zinc oxide, Ga_Zn-V_Zn complex, charge 0, spin 1/2, about C1 symmetry, nucleus: O with 4 Zn at 1.96 to 1.99 Å, 3.01 Å from the atom with the most spin, the lower in isotropic coupling's size of 2 such
functional: HSE06
p-orbital spin population in the atom's PAW sphere: 0.029 electrons

the reaction SiH4* → SiH3* + H* on Mo(110) precovered with 10.7 Si per nm², 1.12 nm² cell
functional: harmonic transition-state theory on RPBE//rev-vdW-DF2
remark: the reactant is unbound in this method, so this means little
log10(kf/s⁻¹) at 200 °C: 8.9
log10(kf/s⁻¹) at 300 °C: 9.3
log10(kf/s⁻¹) at 400 °C: 9.6

silicon-rich a-SiN:H ([H] = 13 at.%, cell composition Si52N56H16), reaction Si-N + HF → Si-F + H-N of one molecule with one Si-N bond, one Si–N bond (1.78 Å) chosen for a low-lying TS, with 3 N and 1 Si around the attacked Si and 3 Si around the leaving N, whose other bonds lie at 103° and 113° to it
functional: r2SCAN+rVV10
remark: this method missed its lab check on reaction energies; the glass is a bond-switching model; the attacked bond doesn't fully break
energy of the product minus that of the free molecule plus the empty glass: -1.49 eV

wurtzite GaN (P63mc), interstitial Al
functional: r2SCAN with HSE06 band edges
remark: a lower state may be missing; a further charge may be stable
upper limit of the stable charge-state range: 3 e
lowest stable charge state q: 1 e